DFT results

2H-WS2, As_i; r2SCAN+rVV10 with HSE06 band edges (remark: a lower state may be missing); highest stable charge 2 e; lowest stable charge -1 e
ordered In0.75Al0.25As (No. 215), Na_Al, ordered phase of the alloy, optimal growth conditions for incorporation, chemical potentials of -0.9 eV (Na) and -1.09 eV (Al) relative to their elemental references; r2SCAN+rVV10 with HSE06 band edges + a polaron self-interaction correction (remark: not converged with the cell's size; not checked against measurements); formation energy with Fermi level at valence band top (charge -1) 2.64 eV; formation energy with Fermi level in mid gap 2.12 eV
CH3CH2CHC* → CH3CHCHC* + H* on the Sc/Si-terminated ScSi(010) surface (lattice constants c < a < b); rev-vdW-DF2 (remark: not checked against measurements; the program warned about an electronic state); reaction energy (each species adsorbed separately) -0.03 eV
freestanding Hf0.5Zr0.5O2 membrane with (001) faces and 4 cation layers, derived from the monoclinic P21/c polymorph, alternating Hf/Zr planes, optimized in-plane lattice constants, areas from the as-cut cell, no adsorbates; r2SCAN+rVV10 (remark: not checked against measurements; the film left that phase as it relaxed, and what it became depends on the search); mean cation Bader charge in cation layer 1 (counted from the surface, mean of both faces) 2.61 e; mean cation Bader charge in cation layer 2 (counted from the surface, mean of both faces) 2.64 e
Ga-Zn-O in the amorphous phase (Ga:Zn at. ratio 1:5), O atom (bonded to 1 Ga and 3 Zn; to 1 Ga and 2 Zn without the defect; 3.92 Å from the defect) at an O vacancy holding two H (charge +2; as one H on metal and a hydroxyl; the missing O was bonded to 4 Zn; nearest metals Zn at 2.1 Å, Zn at 2.2 Å, Zn at 2.3 Å, Zn at 2.8 Å and Zn at 3.7 Å); HSE06 on r2SCAN geometries (remark: such values missed their lab check; a learned potential made the glass; the sign means little, as η is near 1); quadrupole coupling C_Q of ¹⁷O 1.85 MHz
Ta2N (P-31m), Mo migration by the vacancy mechanism, on Ta's site, paired with a vacancy of Ta; PBEsol on r2SCAN geometries (remark: the same calculation in r2SCAN missed its lab check); activation energy of diffusion at a fixed vacancy concentration 3.44 eV
O at the Rh/TaN coincidence phase boundary, (111) plane of Rh against the Ta-terminated (0001) plane of WC-type TaN, 1 solute per 1.00 nm², 16:13 surface unit cell match, twist angle 13.9°, TaN strain 1.5% and 1.5%; r2SCAN (remark: this method missed its lab check; an idealized interface, with no sites tried inside the TaN; the host has moments that may be an artifact; the conductor would break within itself first); Rice-Wang change in the work of separation per solute atom (negative if embrittling) (solute on the Rh fracture surface) 0.46 eV; change in the work of separation per area (solute on the Rh fracture surface) 0.07 J/m²
3-atom Mn cluster supported on α-cristobalite SiO2(101) with a single-silanol density of 4.9 nm⁻², unreacted with the surface; r2SCAN+rVV10 (remark: this method missed its lab check; rests on an intact structure that is metastable against reacting with the surface); energy of the heaped or upright form less the flat-lying form 0.18 eV
gaseous AlBr3(C2H4), name: tribromo(ethylene)aluminium; ωB97M-V without VV10//ωB97X-D3(BJ); dipole moment 4.07 D
wurtzite Al0.83Sc0.17N with compensating vacancies on 4.17% of the cation sites and compensating vacancies on 4.17% of the N sites, stress-free, one quasi-random Al38Sc8N46 cell, uniform polarization reversal through the layered hexagonal structure; r2SCAN; spontaneous polarization (half the charge switched along c) 103.6 μC/cm²
monoclinic HfO2(010) between W(110) electrodes with 5.6 more O per nm², O atom (bonded to 1 Al at 2.00 Å, 2 W at 2.12 to 2.33 Å and 1 Hf at 2.28 Å; bonded to the added Al; 1.8 Å into the monoclinic HfO2(010) from the electrode's outer plane) at Al on Hf's site (3.0 Å into the monoclinic HfO2(010) from the electrode's outer plane) in a stack; LAK ΔSCF on r2SCAN geometries (remark: atoms' shifts narrowly missed their lab check; one small model of the interface; the shift's zero is unsure by a few tenths of an eV); core-level O 1s binding-energy shift (relative to the mean line 3 to 5.5 Å from the metal in the monoclinic HfO2(010) without the defect) -0.58 eV
aqueous [Fe(C2H2O2S)(H2O)4]⁺, octahedral, sextet, ligand bound by 1 carboxyl O and 1 thiol S; ligand, in any protonation state: thioglycolate; ωB97M-V/SMD//B3LYP-D4 with no outer waters (remark: a ligand is largely a radical, so the oxidation state is only formal); Wiberg bond order from Fe to the ligand's carboxyl O 0.33; Wiberg bond order from Fe to the ligand's thiol S 0.86; lowest Wiberg bond order from Fe to water 0.14; highest Wiberg bond order from Fe to water 0.19